Calculations on the gas-phase ion-pair formation e⁻ + InH2(NMe2) → InH2⁺ + NMe2⁻ + e⁻ with PBE0-D3(BJ)//ωB97X-D3(BJ) (remark: not checked against measurements) yield a thermochemical onset at 0 K of 8.87 eV. With PBE0-D3(BJ) on r2SCAN+rVV10 geometries, we obtain for one He atom in amorphous Si46N32C26H28 (SiCN:H, [H] = 21 at.%) (most stable location in one simulation box, center-to-nearest-atom distance in undisturbed glass: 2.23 Å, shortest contact: He···H 2.23 Å) (remark: not checked against measurements; the glass is a bond-switching model) a solution energy (relative to the free gas, negative if bound) of -0.05 eV. With ωB97M-V//r2SCAN+rVV10, we obtain for a full inhibitor layer of butanal (bound by butanal → C4H8O*) on amorphous MoO3 surface bearing 4.1 OH groups per square nanometer, a model of the native oxide on Mo metal (surface cell area 1.46 nm², 4.8 molecules nm⁻²) (remark: r2SCAN+rVV10 missed its lab check on layers' densities and losses; one patch of a glass that a learned potential made; some protons have moved; this layer may not form) an average reaction energy per molecule of -0.56 eV and a reaction energy for re-adsorption of the most weakly bound molecule of -0.31 eV. With DFT-HSE06, we obtain for Cu substituting for Zr in m-zirconia (charge +1, spin 1, about C1 symmetry, nucleus: Zr with 7 O at 2.04 to 2.36 Å, 2.36 Å from the atom with the most spin) (remark: hardly checked against measurements for such a metal; a lower, rearranged state exists; the isotropic part lacks core polarization) an axial hyperfine parameter b of ⁹¹Zr (defined by A∥ = a + 2b) of -0.32 MHz.